First-principles data

Calculations on Ta4CN2 in I4/mmm with DFT (PBE) yield a density of states within about 0.4 eV of the Fermi energy of 0.425 states/eV per atom.

With DFT (LDA), we obtain for a neutral Cu vacancy in theta-CuGa2 in P4/mmm (24-atom cell) a density of states within about 0.4 eV of the Fermi energy of 0.294 states/eV per atom.

With PBE+D3(BJ), we obtain for Sb_S (next to 3 Re) in hexagonal SnReS4 in P-6m2 (on 1 of 16 sublattice sites) a density of states within about 0.4 eV of the Fermi energy of 0.343 states/eV per atom.

With DFT (r2SCAN), we obtain for trigonal Ge2Si3C3Sn2 in P3m1 a density of states within about 0.4 eV of the Fermi energy of 0.078 states/eV per atom.

Calculations on neutral V_In (site 2 of 2) in trigonal In2GaSb3 in P3m1 (supercell size: 24 atoms) with PBE+D3(BJ) yield a density of states within about 0.4 eV of the Fermi energy of 0.347 states/eV per atom.

Calculations on Al_Hf in rhombohedral SnHfGe2 in R3m (on 1 of 7 sublattice sites) with DFT (PBE) yield a density of states within about 0.4 eV of the Fermi energy of 0.334 states/eV per atom.

Calculations on monoclinic Nb2AsP in Cm with DFT (PBEsol) yield a density of states within about 0.4 eV of the Fermi energy of 0.279 states/eV per atom.

Calculations on orthorhombic TiCoSi in Pnma with DFT (r2SCAN) yield a density of states within about 0.4 eV of the Fermi energy of 0.736 states/eV per atom.

Calculations on LaB4C2 in P4/mmm with DFT (LDA) yield a density of states within about 0.4 eV of the Fermi energy of 0.267 states/eV per atom.

With DFT (PBE), we obtain for C_N in rhombohedral MoW2N3 in R32 (on 1 of 12 sublattice sites) a density of states within about 0.4 eV of the Fermi energy of 0.526 states/eV per atom.

With DFT (PBE), we obtain for Sb_Si in orthorhombic WSiGe in Cmmm (on 1 of 12 sublattice sites) a density of states within about 0.4 eV of the Fermi energy of 0.208 states/eV per atom.

With rev-vdW-DF2, we obtain for Fe_Pt (next to 3 Se and 3 Te) in trigonal Pt2Se3Te in P3m1 (x_Fe = 25%) a density of states within about 0.4 eV of the Fermi energy of 0.638 states/eV per atom, a spin polarization near the Fermi level of -10.10 %, a net spin magnetic moment per cell of 1.73 μ_B and a maximum site-projected spin moment of 1.865 μ_B.

Calculations on face-centered cubic Pt with DFT (PBE) yield a density of states within about 0.4 eV of the Fermi energy of 1.500 states/eV per atom.

With DFT (LDA), we obtain for C substituting for N (site 2 of 2) in MoN in P31c (1 in 16) a density of states within about 0.4 eV of the Fermi energy of 0.426 states/eV per atom.

Calculations on 211 MAX phase V2AlC with vdW-DF-cx yield a density of states within about 0.4 eV of the Fermi energy of 0.546 states/eV per atom.

Calculations on rhombohedral SnCdSeTe in R3m with DFT (PBEsol) yield a density of states within about 0.4 eV of the Fermi energy of 0.206 states/eV per atom.

With PBE+D3(BJ), we obtain for rhombohedral Si2CGe in R3m a density of states within about 0.4 eV of the Fermi energy of 0.185 states/eV per atom.

With DFT (PBE), we obtain for neutral V_Fe in hexagonal FeTe in P63/mmc (supercell size: 32 atoms) a density of states within about 0.4 eV of the Fermi energy of 0.971 states/eV per atom, a spin polarization near the Fermi level of -33.03 %, a net spin magnetic moment per cell of 27.96 μ_B and a maximum site-projected spin moment of 2.219 μ_B.

With PBE+D3(BJ), we obtain for NiAs-type SnCu a density of states within about 0.4 eV of the Fermi energy of 0.308 states/eV per atom.

With DFT (r2SCAN), we obtain for Hg_In (12-fold site) in tetragonal LaRhIn5 in P4/mmm (on 1 of 20 sublattice sites) a density of states within about 0.4 eV of the Fermi energy of 0.338 states/eV per atom.

With DFT (LDA), we obtain for neutral V_Si (site 2 of 2) in trigonal Pd2Si in P31m (supercell size: 27 atoms) a density of states within about 0.4 eV of the Fermi energy of 0.350 states/eV per atom.

With DFT (PBEsol), we obtain for a 2D form of GeIn2Te4 a density of states within about 0.4 eV of the Fermi energy of 0.273 states/eV per atom.

With rev-vdW-DF2, we obtain for Sb_W in hexagonal TaWS4 in P-6m2 (on 1 of 4 sublattice sites) (remark: doubtful) a density of states within about 0.4 eV of the Fermi energy of 0.450 states/eV per atom.

With DFT (r2SCAN), we obtain for Hg substituting for Ga (4-fold site) in GaVC2 in P3m1 (1 in 8) a density of states within about 0.4 eV of the Fermi energy of 0.341 states/eV per atom.

With DFT (PBE), we obtain for neutral V_Ti in cubic Ni2TiAl in Fm-3m (supercell size: 32 atoms) a density of states within about 0.4 eV of the Fermi energy of 0.771 states/eV per atom.

Calculations on neutral H_i in orthorhombic LiMg in Amm2 (32-atom supercell at -1.5% (10-10) epitaxial strain) with DFT (PBE) yield a density of states within about 0.4 eV of the Fermi energy of 0.424 states/eV per atom.

With DFT (PBE), we obtain for Cd substituting for Ga in FeCoGaAl in P4mm (1 in 8) a density of states within about 0.4 eV of the Fermi energy of 0.805 states/eV per atom, a spin polarization near the Fermi level of -43.03 % and a maximum site-projected spin moment of 0.762 μ_B.

With WC, we obtain for Nb substituting for Mo (15-fold site) in Mo5Si3 in P63/mcm (1 in 20) a density of states within about 0.4 eV of the Fermi energy of 0.814 states/eV per atom.

Calculations on tetragonal Ir2Pd in I4/mmm ((001) biaxial strain, ε_∥ = -0.8%) with RPBE (remark: doubtful: the average over energy may be far from the value at the Fermi level itself, and can even change the other way) yield a density of states within about 0.4 eV of the Fermi energy of 1.173 states/eV per atom.

Calculations on rhombohedral Mg2Ni3Ga in R-3m with vdW-DF-cx yield a density of states within about 0.4 eV of the Fermi energy of 0.552 states/eV per atom.

With DFT (r2SCAN), we obtain for neutral Au_i in rhombohedral AuInO2 in R-3m (supercell size: 28 atoms) a density of states within about 0.4 eV of the Fermi energy of 0.073 states/eV per atom.

Calculations on In_Ag in trigonal AgCuAl3 in P3m1 (on 1 of 6 sublattice sites) with DFT (PBEsol) yield a density of states within about 0.4 eV of the Fermi energy of 0.318 states/eV per atom.